crystal, symmetry, system, theory, result
Hf2VW3, P4/mmm, with the lattice vectors of Ta2VW3, hybrid DFT (HSE06), electronic DOS in a window of about ±0.2 eV centered on the Fermi energy 1.029 states/eV per atom
Ca2Hf2S3O3, Fmm2, -, PBE0, calculated direct band gap 3.312 eV
RuAgF6, R-3, +2.4% uniaxial deformation along [0001], hybrid DFT (HSE06), calculated bandgap energy 2.44 eV
Nb3TaRu4, P4/mmm, -, MACE-MPA-0 (machine-learned potential), Voigt–Reuss–Hill shear modulus 59.42 GPa; isotropic Young's modulus in the Voigt–Reuss–Hill (VRH) scheme 161.4 GPa; elastic stiffness coefficient c11 310.4 GPa; elastic stiffness coefficient c12 111.0 GPa; elastic stiffness coefficient c13 132.4 GPa; elastic stiffness coefficient c33 343.4 GPa